{"formula": "ZrSiO4", "sg": "I41/amd", "case": "interstitial Au", "xc": "DD-RSH-CAM", "remark": "a lower state may be missing; the carriers may be the host's own; a further charge may be stable; a charge may not be stable; this method missed its lab check", "highest stable defect charge state [e]": 4}
{"formula": "anatase titanium dioxide", "sg": "#141", "case": "Ce substituting for Ti", "xc": "DD-RSH-CAM", "remark": "the carriers may be the host's own; a charge may not be stable; a further charge may be stable; not checked against measurements", "highest stable defect charge state [e]": 3}
{"formula": "cadmium telluride", "case": "I substituting for Te", "xc": "hybrid DFT (HSE06)", "remark": "this method missed its lab check", "highest stable defect charge state [e]": 1, "lowest stable charge state [e]": 0.00}
{"formula": "GaAlSb2", "sg": "#115", "case": "Be substituting for Ga, an ordered alloy", "xc": "r2SCAN+rVV10 with HSE06 band edges", "remark": "this method missed its lab check", "highest stable defect charge state [e]": 0.00, "lowest stable charge state [e]": -1}
{"formula": "cristobalite-like germanium diselenide", "sg": "#122", "case": "Be substituting for Ge", "xc": "hybrid DFT (HSE06)", "remark": "a further charge may be stable", "highest stable defect charge state [e]": 0.00, "lowest stable charge state [e]": -2}
{"formula": "stibnite antimony sulfide", "case": "Ta substituting for Sb, on the 4c site with 5 S neighbours at a mean 2.70 Å", "xc": "DD-RSH-CAM", "remark": "a lower state may be missing", "highest stable defect charge state [e]": 2}
{"formula": "luzonite Ga3AlAs4", "sg": "#215", "case": "P interstitial, an ordered alloy", "xc": "hybrid DFT (HSE06)", "remark": "a lower state may be missing; this method missed its lab check", "highest stable defect charge state [e]": 1, "lowest stable charge state [e]": -1}
{"formula": "cubic lanthana", "sg": "#206", "case": "Al substituting for La, on the 24d site with 6 O neighbours at a mean 2.45 Å", "xc": "r2SCAN with HSE06 band edges", "remark": "the carriers may be the host's own; a charge may not be stable; a further charge may be stable", "highest stable defect charge state [e]": 2}
{"formula": "MgZnO2", "sg": "#26", "case": "N interstitial, an ordered alloy", "xc": "DD-RSH-CAM", "remark": "a lower state may be missing; a further charge may be stable; this method missed its lab check", "highest stable defect charge state [e]": 3, "lowest stable charge state [e]": -1}
{"formula": "indium gallium zinc oxide", "sg": "#160", "case": "Ca substituting for In", "xc": "hybrid DFT (HSE06)", "remark": "not checked against measurements", "highest stable defect charge state [e]": 1, "lowest stable charge state [e]": -1}
{"formula": "In3AlAs4", "sg": "P-43m", "case": "Pb on Al's site, an ordered alloy", "xc": "hybrid DFT (HSE06)", "remark": "a further charge may be stable; this method missed its lab check", "highest stable defect charge state [e]": 1, "lowest stable charge state [e]": 0.00}
{"formula": "WO3", "sg": "P21/c", "case": "interstitial Pt", "xc": "r2SCAN with HSE06 band edges", "remark": "a lower state may be missing; a further charge may be stable; the carriers may be the host's own; a charge may not be stable", "highest stable defect charge state [e]": 6}
{"formula": "B-tantala", "sg": "#15", "case": "Sn substituting for Ta", "xc": "DD-RSH-CAM", "remark": "a further charge may be stable; this method missed its lab check", "highest stable defect charge state [e]": 0.00, "lowest stable charge state [e]": -1}
{"formula": "BiSbTe3", "sg": "P2/m", "case": "interstitial W, an ordered alloy", "xc": "r2SCAN+rVV10 with HSE06 band edges", "remark": "a lower state may be missing; a further charge may be stable; a charge may not be stable; this method missed its lab check", "highest stable defect charge state [e]": 3}
{"formula": "silicon carbodiimide nitride", "sg": "#41", "case": "Ir substituting for C", "xc": "hybrid DFT (HSE06)", "highest stable defect charge state [e]": 1}
{"formula": "MgZnSe2", "sg": "#115", "case": "Ru interstitial, an ordered alloy", "xc": "DD-RSH-CAM", "remark": "a lower state may be missing; this method missed its lab check", "highest stable defect charge state [e]": 2, "lowest stable charge state [e]": 0.00}